Computed values

Calculations on MgNi5P2 (Immm, No. 71) with r2SCAN yield a calculated E_g of 0.00 eV.
Calculations on Sc6ZnCd4Si (Amm2, No. 38) with HSE06 yield a calculated E_g of 0.00 eV.
With HSEsol, we obtain for the (001) surface of NbNiGe (I4/mmm) (6.4 Å film) a calculated E_g of 0.00 eV.
Calculations on a (010) slab of BaCa3Ge2 (Pmc2_1, No. 26) (film thickness 9.0 Å) with LDA yield a calculated E_g of 0.27 eV.
With HISS, we obtain for a (11-20) film of Ru2Co2NiAl5 (about 8 Å thick (on the ordered crystal's own axes), with Ga for the outermost Al) a calculated E_g of 0.00 eV.
Calculations on a (11-20) slab of NbAuAl (P-6m2, No. 187) (film thickness 13.1 Å) with HSE06 yield a calculated E_g of 0.00 eV.
Calculations on Sb6S3Se2Te4 (Cm, No. 8) with HSE06+D3 yield a calculated E_g of 0.53 eV.
Calculations on the (100) surface of In3N2P (Imm2) (5.6 Å film) with HISS yield a calculated E_g of 1.76 eV.